Calculated properties

K3TeO3F3 (space group R3) | SOGGA11-X | theoretical minimum direct band gap: 6.795 eV
monoclinic Hf4ZrS8Te2 (space group C2/m), external pressure of 0.5 GPa | HSE06+D3(BJ) | theoretical minimum direct band gap: 0.497 eV
orthorhombic Cu2ZnSiS2Se2 (space group Fmm2), external pressure of 8 GPa | MS2 | theoretical minimum direct band gap: 1.460 eV
rhombohedral Sc2GeO4 (space group R-3m), external pressure of 6 GPa | HSE06 hybrid DFT | theoretical minimum direct band gap: 3.175 eV
tetragonal Sr3HfTiO7 (space group I4mm), (110)-plane biaxial strain: +2.25% | vdW-DF-cx | theoretical minimum direct band gap: 2.025 eV
monoclinic InBiSi2O7 (space group C2) | vdW-DF3-opt1 | theoretical minimum direct band gap: 3.497 eV
orthorhombic barium platinate (BaPtO3) (space group Cmcm) | r2SCAN0 | theoretical minimum direct band gap: 3.420 eV
triclinic C16H11BrO (space group P1) | HSE06+D3(BJ) | theoretical minimum direct band gap: 3.038 eV | hole effective mass (harmonic mean over directions): 2.617 mₑ